optB88-vdW gives L12 ScGa3 (Pm-3m) a density of states within about 0.2 eV of the Fermi level of 0.416 states/eV per atom.

DFT (PBEsol) predicts that KF (Fm-3m) has a lattice constant a of 5.292 Å, a density of 2.604 g/cm³, a mean distance to the nearest neighbour of 2.646 Å and a mean distance from K to its 6 nearest neighbours of 2.646 Å. Experimentally, it has a = 5.33 Å (sodium chloride structure, 298 K) and a density of 2.48 g/cm³ (NaCl type, 293 K).

r2SCAN meta-GGA gives RbLuS₂ (R-3m) (remark: doubtful: it includes the strain energy of another functional's geometry) a formation energy of -2.13 eV/atom.

DFT (PBEsol) gives HfZr₂CN₂ (P-3m1) (at the lattice parameters of HfNb₂CN₂) a mean distance to the nearest neighbour of 2.205 Å and a mean distance from the Zr site to its 6 nearest neighbours of 2.245 Å.

DFT-LDA gives TiAl₃ (I4/mmm) (at the lattice parameters of VAl₃) a density of states within about 0.2 eV of the Fermi level of 0.419 states/eV per atom and a mean Fermi velocity of 4.603 10⁵ m/s.

DFT (PBEsol) predicts that TiAl (P-6m2) (1/1 superlattice) has a density of 3.832 g/cm³, a mean distance to the nearest neighbour of 2.834 Å, a lattice constant a of 2.849 Å, a lattice constant c of 4.615 Å, a mean distance from Ti to its 12 nearest neighbours of 2.841 Å and a mean distance from Al to its 12 nearest neighbours of 2.841 Å. In experiments on TiAl (P4/mmm), the density is 3.8 g/cm³.

MACE-MPA-0 (machine-learned potential) gives SrGaSnH (P3m1) (-0.8% isotropic strain within the (0001) plane) an energy relative to the unstrained cell of 0.920 meV/atom and a mean in-plane stress, positive in tension of -0.845 GPa.

DFT (PBEsol) gives ScInAlN₃ (P3m1) a static dielectric constant of 33.5.